First-principles data

| Crystal | Case | Method | Average Born effective charge of Ba [e] | Average Born effective charge of Hf [e] | Average Born effective charge of O [e] |
|---|---|---|---|---|---|
| Pca2₁ HfO₂ with 3.12% Ba on cation sites, compensated by vacancies on 1.56% of O sites | (111) film, -2% biaxial strain, one Hf₃₁BaO₆₃ SQS | r2SCAN+rVV10 | 2.88 | 5.19 | -2.60 |